Computed values

1. Y3Ga4 (Cmcm): r²SCAN reflectance (450 nm) 44 %, reflectance (550 nm) 44 %, reflectance (633 nm) 46 %, reflectance (650 nm) 47 %
2. Ba8PdN2 (C2/m): r²SCAN+rVV10 resistivity times mean free path along worst axis 133 ×10⁻¹⁶ Ω m², spin polarisation of current 0.0 %
3. InI2 (indium(II) iodide) (Pnna): r²SCAN+rVV10 electron density of states mass 0.44 m_e, effective density of conduction states at 300 K 7.2e+18 per cm³, distance to the next conduction band 0.17 eV, hole mass 1.8 m_e, hole density of states mass 3.2 m_e, effective density of valence states at 300 K 1.4e+20 per cm³
4. LaSbO2Se (Cmcm): r²SCAN hole mass (along a) 0.55 m_e, hole mass (along c) 2.1 m_e, hole mass (along b) 3.2 m_e